DFT results

ordered Ta0.5Nb0.5As (Pc, No. 7) was studied in r²SCAN, where its mean distance from Ta to its 6 nearest neighbours equals 2.621 Å. Within r²SCAN, Ti3TaNb2Hf2C8 (P1, No. 1) is found to have a mean distance from Ta to its 6 nearest neighbours of 2.214 Å. Within HSE06, TaNbSnO6 (C2) is found to have a mean distance from Ta to its 6 nearest neighbours of 2.000 Å and a mean distance from Nb to its 6 nearest neighbours of 2.004 Å. SnTa2O6 (C2/m, No. 12) was studied in HSE06, where its mean distance from Ta to its 6 nearest neighbours equals 2.014 Å.